As2Se3 glass, one NO molecule, at one cell's bottleneck, centred 1.96 Å from the nearest atom of the undisturbed glass, closest contact N to Se 2.66 Å / r2SCAN on r2SCAN+rVV10 geometries (remark: not checked against measurements; a learned potential made the glass; the search can miss sites where the gas takes an electron or reacts) / activation energy of permeability (peak of the lowest-barrier path across the glass, gas-phase reference): 0.65 eV / activation energy for diffusion, from the most stable site to the top of the easiest path through the glass: 0.75 eV
hydrogenated amorphous carbon (a-C:H) with 36% H (modelled as C96H54), one CO2 molecule, at one cell's bottleneck, in a ring of 23 C atoms, centred 1.52 Å from the nearest atom of the undisturbed glass, closest contact O to H 1.83 Å / r2SCAN on r2SCAN+rVV10 geometries (remark: not checked against measurements; the glass is a bond-switching model; for the intact gas, which may also react with the glass) / activation energy of permeability (peak of the lowest-barrier path across the glass, gas-phase reference): 2.38 eV / activation energy for diffusion, from the most stable site to the top of the easiest path through the glass: 1.84 eV
Zr2Al2O7 glass, one Ar atom, at one cell's bottleneck, in a ring of 4 Al, 1 Zr and 5 O atoms, centred 2.17 Å from the nearest atom of the undisturbed glass, closest contact Ar to O 2.39 Å / PBE0-D3(BJ) on r2SCAN+rVV10 geometries (remark: not checked against measurements; a learned potential made the glass; bonds of the glass change; a lower path may be missing) / activation energy of permeability (peak of the lowest-barrier path across the glass, gas-phase reference): 5.09 eV / activation energy for diffusion, from the most stable site to the top of the easiest path through the glass: 4.02 eV
GeS2 glass, one HCl molecule, at one cell's bottleneck, centred 2.37 Å from the nearest atom of the undisturbed glass, closest contact H to S 2.01 Å / rev-vdW-DF2 on r2SCAN+rVV10 geometries (remark: not checked against measurements; a learned potential made the glass; for the intact gas, which may also react with the glass) / activation energy of permeability (peak of the lowest-barrier path across the glass, gas-phase reference): 0.36 eV / activation energy for diffusion, from the most stable site to the top of the easiest path through the glass: 0.69 eV